Calculated properties

Crystal & Symmetry & Functional & Result & experiment \\
\hline
Zr$_{2}$Hf$_{2}$CsN$_{5}$ & No. 166 & r2SCAN+rVV10 & density 8.91 g/cm³; energy above competing phases 26 meV/atom; cohesive energy 6.74 eV/atom; states at Fermi level 0.19 per eV per atom & - \\
TaTl$_{3}$Te$_{4}$ & No. 62 & r2SCAN+rVV10 & density 7.33 g/cm³; energy above competing phases 40 meV/atom; cohesive energy 3.50 eV/atom & - \\
I-WCu$_{2}$S$_{4}$ & - & rev-vdW-DF2 & density 4.90 g/cm³; energy above competing phases 56 meV/atom & - \\
In$_{2}$CdLi$_{4}$GeTe$_{2}$S$_{6}$ & No. 3 & r2SCAN meta-GGA & density 3.82 g/cm³; energy above competing phases 47 meV/atom; cohesive energy 3.34 eV/atom & - \\
SnNi$_{2}$Co$_{2}$Mn$_{2}$Ge & No. 47 & r2SCAN meta-GGA & density 8.76 g/cm³; energy above competing phases 6 meV/atom; cohesive energy 4.30 eV/atom; states at Fermi level 0.30 per eV per atom & - \\
GaMg$_{4}$AgS$_{6}$ & No. 143 & r2SCAN meta-GGA & density 2.89 g/cm³; energy above competing phases 24 meV/atom; cohesive energy 3.83 eV/atom & - \\
BeMoB & No. 194 & DFT-LDA & density 7.15 g/cm³; energy above competing phases -26 meV/atom; states at Fermi level 0.29 per eV per atom & - \\
RhTiGe & No. 62 & r2SCAN meta-GGA & density 8.20 g/cm³; energy above competing phases 13 meV/atom; cohesive energy 5.49 eV/atom; states at Fermi level 0.79 per eV per atom & - \\
c-Zr3N4 & I-43d & r2SCAN meta-GGA & density 7.03 g/cm³; energy above competing phases 61 meV/atom; cohesive energy 6.92 eV/atom & density = 7.15 g/cm³ (cubic (c-Zr3N4)) \\
NbBa$_{2}$As$_{3}$ & No. 62 & r2SCAN+rVV10 & density 5.21 g/cm³; energy above competing phases 24 meV/atom; cohesive energy 4.52 eV/atom & - \\
W2Al3Si & C2221 & r2SCAN meta-GGA & density 9.01 g/cm³; energy above competing phases 53 meV/atom; cohesive energy 5.39 eV/atom; states at Fermi level 0.35 per eV per atom & - \\
CaCu5-type Ni$_{5}$La & No. 191 & r2SCAN meta-GGA & density 8.56 g/cm³; energy above competing phases -33 meV/atom; cohesive energy 4.77 eV/atom; states at Fermi level 0.70 per eV per atom & density = 8.3 g/cm³ \\
CsCuSiS3 & C2221 & r2SCAN+rVV10 & density 3.42 g/cm³; energy above competing phases 62 meV/atom; cohesive energy 4.07 eV/atom & - \\
RaO$_{2}$ & No. 139 & r2SCAN meta-GGA & density 7.89 g/cm³; energy above competing phases -202 meV/atom; cohesive energy 4.35 eV/atom & - \\
Sb$_{4}$TeSe$_{5}$ & No. 31 & r2SCAN+rVV10 & density 5.86 g/cm³; energy above competing phases 16 meV/atom; cohesive energy 2.97 eV/atom & - \\
CoFe$_{6}$Mn & No. 166 & r2SCAN meta-GGA & density 7.78 g/cm³; energy above competing phases 68 meV/atom; cohesive energy 4.50 eV/atom; states at Fermi level 0.44 per eV per atom & - \\
YHoLi$_{2}$Te$_{4}$ & No. 164 & r2SCAN+rVV10 & density 5.76 g/cm³; energy above competing phases -1 meV/atom & - \\
AlAgCu & No. 129 & r2SCAN meta-GGA & density 7.51 g/cm³; energy above competing phases 108 meV/atom; cohesive energy 3.51 eV/atom; states at Fermi level 0.25 per eV per atom & - \\
Tb7Cu3Te12 & P1 & r2SCAN+rVV10 & density 6.95 g/cm³; energy above competing phases 13 meV/atom & - \\
WB$_{2}$ & No. 166 & r2SCAN meta-GGA & density 12.18 g/cm³; energy above competing phases 15 meV/atom; cohesive energy 7.12 eV/atom; states at Fermi level 0.20 per eV per atom & WB2 (hexagonal): density = 12.75 g/cm³ \\
Sc$_{2}$GeAs & No. 166 & r2SCAN meta-GGA & density 4.76 g/cm³; energy above competing phases 127 meV/atom; cohesive energy 4.82 eV/atom; states at Fermi level 0.43 per eV per atom & - \\
Sc$_{6}$AsTe$_{7}$I$_{7}$ & No. 150 & r2SCAN+D4 & density 4.71 g/cm³; energy above competing phases 34 meV/atom & - \\
TiCd$_{14}$Se$_{16}$ & No. 113 & r2SCAN+rVV10 & density 5.45 g/cm³; energy above competing phases 30 meV/atom; cohesive energy 2.91 eV/atom & - \\
La$_{3}$B$_{3}$N & No. 160 & r2SCAN meta-GGA & density 5.69 g/cm³; energy above competing phases 55 meV/atom; cohesive energy 5.75 eV/atom; states at Fermi level 0.33 per eV per atom & - \\
Pd$_{24}$Cu$_{7}$TlS$_{14}$ & No. 8 & r2SCAN meta-GGA & density 8.47 g/cm³; cohesive energy 3.98 eV/atom; states at Fermi level 0.38 per eV per atom & - \\
Zr$_{8}$In$_{2}$N$_{9}$ & No. 166 & r2SCAN meta-GGA & density 6.95 g/cm³; energy above competing phases 40 meV/atom; cohesive energy 6.57 eV/atom; states at Fermi level 0.28 per eV per atom & - \\
In$_{2}$Cd$_{2}$Se$_{5}$ & No. 4 & r2SCAN+rVV10 & density 5.52 g/cm³; energy above competing phases 6 meV/atom; cohesive energy 3.09 eV/atom & - \\
YNaSiO$_{4}$ & No. 62 & r2SCAN meta-GGA & density 3.70 g/cm³; energy above competing phases -32 meV/atom; cohesive energy 6.24 eV/atom & - \\
Cd$_{4}$Mg$_{6}$Cu$_{15}$Sb$_{5}$O$_{30}$ & No. 2 & r2SCAN+rVV10 & density 5.87 g/cm³; energy above competing phases 35 meV/atom; cohesive energy 4.43 eV/atom & - \\
AcCsO$_{2}$ & No. 194 & r2SCAN+rVV10 & density 7.26 g/cm³; energy above competing phases -68 meV/atom; cohesive energy 5.38 eV/atom & - \\
ZnMgRb$_{2}$F$_{6}$ & No. 123 & r2SCAN meta-GGA & density 4.57 g/cm³; energy above competing phases 1 meV/atom; cohesive energy 4.17 eV/atom & - \\
AlScTh & No. 99 & r2SCAN meta-GGA & density 7.00 g/cm³; energy above competing phases 73 meV/atom; cohesive energy 4.77 eV/atom; states at Fermi level 0.89 per eV per atom & - \\